Computed values

r²SCAN+SOC predicts that a substitutional In impurity at the Pb site in PbHg₃Te₄ [P-43m, no. 215] (1 in 4) (remark: doubtful: it includes the strain energy of another functional's geometry) has a substitution energy of -0.64 eV.
DFT (LDA) predicts that a neutral missing Te atom (next to 4 Hg) in CdHg₂ZnTe₄ [R3m, no. 160] (32-atom cell, from the pure elements) (remark: doubtful: it includes the strain energy of another functional's geometry) has a formation energy of 3.14 eV.
DFT-r2SCAN predicts that a Hf₅Zn₃(110) slab [P4/mmm, no. 123] (4.5 Å film) has a computed band gap of 0.00 eV.
RPA@r²SCAN gives CsKLiAlH₆ [F-43m, no. 216] (remark: doubtful: it includes the strain energy of another functional's geometry) an energy of mixing from K2LiAlH6 and Cs2LiAlH6 in the Fm-3m structure of 19.71 meV/atom.
N12 gives Hf₃TaMn₂Au₁₈ [I4mm, no. 107] (remark: doubtful: it includes the strain energy of another functional's geometry) an energy of mixing from Hf2MnAu9 and Ta2MnAu9 in the P4/mmm structure of -0.882 meV/atom.
DFT-r2SCAN gives a substitutional I impurity at the Se site in Mg₂CuGaSe₄ [I-42m, no. 121] (1 in 20) a substitution energy of 1.69 eV.
WC predicts that a CdZn₂O₃(100) slab [I-4m2, no. 119] (9.9 Å film) has an ionization potential of 5.33 eV.
DFT-HSE06 predicts that TaMo [P4mm] has a density of states within about 0.4 eV of the Fermi level of 0.581 states/eV per atom.
DFT-HSE06 predicts that La₃RhPt₂Sn₃ [P31m, no. 157] has a density of states within about 0.4 eV of the Fermi level of 0.302 states/eV per atom.
HSE12s gives wurtzite-derived orthorhombic ZnSnN₂ [Pna2₁, no. 33] a computed band gap of 1.53 eV.
TM predicts that a substitutional As impurity at the Ge site in Y₂GeO₅ [C2/c, no. 15] (1 in 4) has a net spin moment of the cell of 1 μB and a largest spin moment on one atom of 0.206 μB.
PET-MAD-S 1.6 (machine-learned potential) predicts that the (11-20) surface of Hf2ZrTiN4 [R-3m] (7.9 Å film) has a surface energy of 2.85 J/m2.